Simulation summary

* α-cristobalite SiO<sub>2</sub>(101) surface with 4.9 single silanol groups per nm², C atom (bonded to 3 H and N; one of 2 alike) of intact adsorbed AlH3(NEtMe2), coverage 0.61 × 10¹⁴ cm⁻²: PBEsol ΔSCF on r²SCAN+rVV10 geometries (remark: not checked against measurements) core-level C 1s binding-energy shift (relative to C bonded to 3 H and N in gaseous AlH3(NEtMe2)) -0.36 eV
* bare Mo(110) slab, C atom (bonded to H and 2 C, and to 2 Mo of the surface; one of 4 alike) of intact adsorbed Ru(EtCp)2, coverage 0.89 × 10¹⁴ cm⁻²: PBEsol ΔSCF on r²SCAN+rVV10 geometries (remark: not checked against measurements; partly dissociated, with a bond stretched by over 18%) core-level C 1s binding-energy shift (relative to C bonded to H, 2 C and Ru in gaseous Ru(EtCp)2, 1.43, 1.43 and 2.18 Å from its heavy neighbours, after adding the adsorbate-free surface's work function) -0.80 eV
* O(2×2)/Ru(0001) surface with hcp-site O at 1/4 ML coverage, C atom (bonded to H and 2 C, and to Ru of the surface; C-C 1.42 to 1.51 Å, C-surface Ru 2.17 Å) of intact adsorbed thiophene, coverage 0.99 × 10¹⁴ cm⁻²: PBEsol ΔSCF on r²SCAN+rVV10 geometries (remark: not checked against measurements; partly dissociated, with a bond stretched by over 18%; a bond of the surface opens) core-level C 1s binding-energy shift (relative to C bonded to H and 2 C in gaseous thiophene, after adding the adsorbate-free surface's work function) -1.24 eV
* hydroxylated α-Al<sub>2</sub>O<sub>3</sub>(0001) (15.3 bridging OH/nm²), C atom (in C8H24N4Ta; bonded to 3 H and N; one of 8 alike) of the adsorbed product of the step O-H* + Ta(NMe2)5 → O-Ta(NMe2)4* + HNMe2, coverage 0.73 × 10¹⁴ cm⁻²: PBEsol ΔSCF on r²SCAN+rVV10 geometries (remark: not checked against measurements; the product may have lower forms) core-level C 1s binding-energy shift (relative to C bonded to 3 H and N in gaseous Ta(NMe2)5) -1.21 eV